* reactant complex of the gas-phase ligand exchange Ni(tmeda)Cl2 + Al(C2H5)3 → Ni(tmeda)(C2H5)Cl + Al(C2H5)2Cl, triplet; tmeda: tetramethylethylenediamine: ωB97X-D3(BJ) interatomic distance R(Ni-Cl) for the bond cleaved during the reaction 2.49 Å, bond order (Mayer) of the Ni–Cl bond broken on going from reactants to products 0.42, interatomic distance R(Al-C) for the bond cleaved during the reaction 2.01 Å, bond order (Mayer) of the Al–C bond broken on going from reactants to products 0.83, Ni-C internuclear distance for the bond formed in going from reactants to products 2.57 Å, bond order (Mayer) of the Ni–C bond formed on going from reactants to products 0.24
* amorphous oxide of In and Ga in the atomic ratio 2:1, O atom (neighbours Ga at 1.88 Å (which has 5 O), In at 2.03 Å (4 O), In at 2.28 Å (6 O), In at 2.31 Å (6 O); 3.87 Å from the defect) at an O vacancy (charge +2; the missing O was bonded to 2 In and 1 Ga; nearest metals Ga at 2.0 Å, In at 2.0 Å, In at 2.5 Å, In at 3.4 Å and In at 3.4 Å): HSE06 on r2SCAN geometries (remark: such values missed their lab check; a learned potential made the glass) ¹⁷O quadrupolar coupling constant C_Q -3.24 MHz, electric field gradient asymmetry parameter 0.42
* tetragonal TiTaN2 (I4_1/amd, #141), fluorine interstitial migration, at the highest saddle for diffusion within the (001) plane, F next to 1 Ti and 1 Ta and 2 N, host N displaced off the lattice sites: r2SCAN (remark: the real crystal is probably full of vacancies, unlike this ideal one) lower vibrational energy ħω of F perpendicular to the migration path (host atoms fixed) 68 meV, ħω of F (stiffer of two modes perpendicular to the path, fixed host) 79 meV
* amorphous Ga-Zn oxide (Ga:Zn = 1:2), O atom (neighbours Zn at 1.93 Å (which has 2 O), Zn at 1.94 Å (4 O), Ga at 2.04 Å (4 O), Zn at 2.14 Å (4 O); 2.66 Å from the defect) at an O vacancy holding one H (charge 0; as H on metal; the missing O was bonded to 1 Ga and 3 Zn; nearest metals Ga at 2.0 Å, Zn at 2.0 Å, Zn at 2.5 Å, Zn at 2.5 Å and Zn at 2.8 Å): r2SCAN (remark: a learned potential made the glass; this form is never the stable one in HSE06) s-projected atomic spin population (PAW sphere) 0.003 electrons, p-orbital spin population in the atom's PAW sphere 0.044 electrons